YMg₂Au₂Ga₂ (space group R3̄m, rhombohedral) | DFT (r2SCAN) | ε2 at 3 eV excluding the intraband (Drude) term 11 | ε2 at 5 eV excluding the intraband (Drude) term 7.5